According to rev-vdW-DF2, the migration of the cyclic ligand from Ti(cyclo[CCHCHCHCH])* onto the Si/Ti-terminated Ti5Si3(0001) surface, leaving a bare Ti adatom (remark: the saddle has no imaginary mode on a rigid slab) has a Ti-C distance in the transition state (breaking bond) of 3.96 Å and a zero-point correction to the forward barrier of -0.02 eV.

At the rev-vdW-DF2 level, the reaction TiCpCl3* + H* → TiCl3* + CpH* on Si/Ti-terminated C54-TiSi2(131) (axes a < b < c) (remark: the saddle is only one stage's, and another may be higher; DFT didn't follow the whole path) shows a Ti-C distance in the transition state (breaking bond) of 2.49 Å, a C-H distance in the transition state (forming bond) of 1.54 Å, a magnitude of the transition state's imaginary frequency (rigid slab) of 969 cm-1, a net Bader charge on the adsorbate in the transition state of -1.36 e and a zero-point correction to the forward barrier of -0.10 eV.